Si–N bond cleavage in SiF<sub>3</sub>-N(SiH<sub>3</sub>)<sub>2</sub> (a silicon nitride cluster model) by OH⁻ with N(CH<sub>3</sub>)<sub>4</sub>⁺ in aqueous solution, associative reaction path, 1 M etchant as a preformed complex, 3 added explicit waters by ωB97M-V/C-PCM//B3LYP-D4 (remark: this method missed its lab check; ωB97M-V's Si-N barriers are far below those from measured etch rates) => activation free energy at 25 °C (largest rise from the reactants or any earlier minimum) 87.9 kJ/mol, base-10 logarithm of the per-bond Eyring rate in s⁻¹ at 25 °C and a pre-associated etchant concentration of 1 mol L⁻¹ -2.6
freestanding HfO<sub>2</sub> membrane with (110) faces and 6 cation layers, derived from the tetragonal P42/nmc polymorph, indices for (a, b, c) = (3.6, 3.6, 5.2) Å, 1 NH<sub>3</sub>(ads) per 26 Å² on each side by r2SCAN+rVV10 (remark: not checked against measurements; the film left that phase as it relaxed, and what it became depends on the search; sensitive to the arrangement of H; the k-mesh can miss a band edge) => ionisation energy (mean of both faces) 5.98 eV, mean electron affinity of the two faces 1.79 eV, theoretical VBM–CBM gap (counting any surface states) 4.18 eV